Q: What does HSE06 on r2SCAN+rVV10 geometries give for a B1-MgO/B1-BeO (001) superlattice (period of 1 + 1 cation planes, relaxed to zero stress) (remark: not checked against measurements; the rock-salt cell is probably only metastable)?
A: The energy relative to 0.5 rock-salt MgO + 0.5 wurtzite BeO is 459.2 meV per formula unit.